{"formula": "amorphous In-Ga-Zn-O (In:Ga:Zn = 2:2:1)", "case": "In atom (with a share of the trapped electrons; neighbours O at 2.21, 2.24, 2.30, 2.47 and 2.63 Å; nearest metal Zn at 2.73 Å; 3.31 Å from the defect) at interstitial H (charge -1; as a hydroxyl; nearest metals Ga at 2.3 Å, Ga at 2.8 Å, In at 2.9 Å, Zn at 2.9 Å and In at 3.3 Å)", "xc": "r2SCAN meta-GGA", "remark": "not checked against measurements; a learned potential made the glass; metals trap two of the electrons, and in HSE06 such forms are almost never as stable as charge +1; includes a lasting rearrangement of the glass; without the cell's charged background, about 0.2 eV higher per unit of positive charge; with the core hole its sign may differ", "initial-state In 1s core-level shift (CLS) from the mean In binding energy in the defect-free film [eV]": -0.04, "change in the atom's initial-state In 1s binding energy on introducing the defect [eV]": 0.24}
{"formula": "amorphous In-Ga-Zn-O (In:Ga:Zn = 5:1:6)", "case": "In atom (bonded to 4 O; 3.70 Å from the defect) at an O vacancy holding one H (charge +1; as H on metal; the missing O was bonded to 1 In, 1 Ga and 1 Zn; nearest metals Ga at 1.8 Å, In at 2.0 Å, Zn at 2.8 Å, In at 3.4 Å and Zn at 3.7 Å)", "xc": "r2SCAN meta-GGA", "remark": "not checked against measurements; a learned potential made the glass; without the cell's charged background, about 0.2 eV higher per unit of positive charge; with the core hole its sign may differ", "initial-state In 1s core-level shift (CLS) from the mean In binding energy in the defect-free film [eV]": 0.49, "change in the atom's initial-state In 1s binding energy on introducing the defect [eV]": 0.04}
{"formula": "amorphous InGaZnO4 of low density (4.75 g/cm³)", "case": "In atom (with a share of the trapped electrons; neighbours O at 2.11 and 2.21 Å; nearest metal Zn at 2.66 Å; 2.28 Å from the defect) at an O vacancy holding one H (charge -1; as H on metal; the missing O was bonded to 2 In and 1 Zn; nearest metals Zn at 1.8 Å, In at 2.3 Å, In at 2.3 Å, Ga at 3.2 Å and Ga at 3.7 Å)", "xc": "r2SCAN meta-GGA", "remark": "not checked against measurements; a learned potential made the glass; metals trap two of the electrons, and in HSE06 such forms are almost never as stable as charge +1; without the cell's charged background, about 0.2 eV higher per unit of positive charge; with the core hole its sign may differ", "initial-state In 1s core-level shift (CLS) from the mean In binding energy in the defect-free film [eV]": 0.34, "change in the atom's initial-state In 1s binding energy on introducing the defect [eV]": -0.01}
{"formula": "amorphous In-Ga-Zn-O (In:Ga:Zn = 2:1:3)", "case": "In atom (neighbours O at 2.09, 2.10, 2.12, 2.19, 2.30 and 2.30 Å; nearest metal Zn at 3.03 Å; 2.33 Å from the defect) at interstitial H (charge +1; as a hydroxyl; nearest metals In at 2.3 Å, Zn at 2.5 Å, In at 2.6 Å, Zn at 3.0 Å and In at 3.1 Å)", "xc": "r2SCAN meta-GGA", "remark": "not checked against measurements; a learned potential made the glass; without the cell's charged background, about 0.2 eV higher per unit of positive charge; with the core hole its sign may differ", "initial-state In 1s core-level shift (CLS) from the mean In binding energy in the defect-free film [eV]": -0.56, "change in the atom's initial-state In 1s binding energy on introducing the defect [eV]": 0.38}